formula & system & method & remark & Ni 2p3/2 relative binding energy (substrate line set to zero) [eV] & Ni 2p3/2 XPS shift due to initial-state effects, measured from the substrate's own peak [eV] & final-state contribution to the Ni 2p3/2 core-level shift relative to the substrate peak [eV] \\
\hline
bare Pnma-NiSi(010) (shortest cell edge along b) & surface Ni atom (bonded to 4 Si, and to Cl of the adsorbate; 0.1 Å above the adsorbate-free surface's top heavy atom) beside intact adsorbed BCl3, surface coverage 0.89 nm⁻² & r²SCAN ΔSCF on r²SCAN+rVV10 geometries & its lab check passed, but had no case like this; the thin slab distorts; the surface is metastable, as it has a lower form; at best metastable, as a reacted form is lower & -0.83 & -0.81 & -0.02 \\